Formula & Symmetry & Case & Theory & Result \\
\hline
Ag2NiF4 & Pbam & - & HSE06 & volume 14 Å³/atom \\
InVI3 & No. 161 & - & r²SCAN+U+rVV10 & largest site-resolved magnetic moment 2.70 μ_B; Js 0.00 T; energy gain of the FM state over the most stable alternative spin configuration -7 meV per magnetic atom \\
dolomite-type BaTi(BO3)2 & No. 148 & - & HSE06 & bulk modulus calculated with the HSE06 hybrid functional 106 GPa; shear modulus (HSE06) 47 GPa; HSE06 Young's modulus 122 GPa \\
Zr2Nb4Fe7 & R-3m & (0001) surface & r2SCAN & specific surface energy 2.5 J m-2 \\